Rb2Cd(CO3)2 in R-3m; r2SCAN; electronic permittivity: 2.71; lowest optical vibration at Γ: 66 cm⁻¹; highest vibration at Γ, with the longitudinal shift: 1527 cm⁻¹; mean frequency of the polar vibrations: 145 cm⁻¹
cobaltous chromate (CoCrO₄) in Cmcm, No. 63; HSE06, on the structure from r2SCAN+U; electronic permittivity: 4.60
CaScO₄B in Pnma, No. 62; r2SCAN; electronic permittivity: 3.35; lowest optical vibration at Γ: 85 cm⁻¹; highest vibration at Γ, with the longitudinal shift: 1373 cm⁻¹
magnesium hafnate (MgHfO₃) in R3c, No. 161; r2SCAN; electronic permittivity: 3.84; lowest optical vibration at Γ: 160 cm⁻¹; highest vibration at Γ, with the longitudinal shift: 762 cm⁻¹; mean frequency of the polar vibrations: 277 cm⁻¹
K₃B₅O₁₀H₂ in C2, No. 5; r2SCANh; electronic permittivity: 2.29; lowest optical vibration at Γ: 24 cm⁻¹; highest vibration at Γ, with the longitudinal shift: 3788 cm⁻¹
wolframite-type indium orthoniobate; HSE06; electronic permittivity: 4.51; lowest optical vibration at Γ: 119 cm⁻¹; highest vibration at Γ, with the longitudinal shift: 841 cm⁻¹
thortveitite (scandium pyrosilicate); r2SCAN; electronic permittivity: 3.33; lowest optical vibration at Γ: 139 cm⁻¹; highest vibration at Γ, with the longitudinal shift: 1226 cm⁻¹; mean frequency of the polar vibrations: 323 cm⁻¹
langasite-type Fe₃Ba₃SbSi₂O₁₄; HSE06, on the structure from r2SCAN+U; electronic permittivity: 3.41
BeZnTe₂ in P4̄m2, No. 115; HSEsol; electronic permittivity: 7.18; lowest optical vibration at Γ: 77 cm⁻¹; highest vibration at Γ, with the longitudinal shift: 497 cm⁻¹
VCa₅O₆ in C2/m, No. 12; HSE06, on the structure from r2SCAN; electronic permittivity: 3.67
Hf₂Ba₃O₇ in I4/mmm, No. 139; r2SCANh; electronic permittivity: 4.00; lowest optical vibration at Γ: 65 cm⁻¹; highest vibration at Γ, with the longitudinal shift: 694 cm⁻¹
YRb₃F₆ in P2₁/c, No. 14; r2SCAN0; electronic permittivity: 1.92; lowest optical vibration at Γ: 34 cm⁻¹; highest vibration at Γ, with the longitudinal shift: 469 cm⁻¹
Na₃Bi₂B₃O₉ in P2₁/c, No. 14; r2SCANh; electronic permittivity: 3.28; lowest optical vibration at Γ: 40 cm⁻¹; highest vibration at Γ, with the longitudinal shift: 1403 cm⁻¹
zinc-blende magnesium monosulfide; r2SCAN; electronic permittivity: 3.76; lowest optical vibration at Γ: 338 cm⁻¹; highest vibration at Γ, with the longitudinal shift: 435 cm⁻¹; vs experimental value: MgS (rock-salt, Fm-3m): electronic permittivity 5.11
β-erbium pyrosilicate; HSE06; electronic permittivity: 2.95; lowest optical vibration at Γ: 90 cm⁻¹; highest vibration at Γ, with the longitudinal shift: 1165 cm⁻¹
orthorhombic scandium tungstate; r2SCANh; electronic permittivity: 2.89; lowest optical vibration at Γ: 31 cm⁻¹; highest vibration at Γ, with the longitudinal shift: 1049 cm⁻¹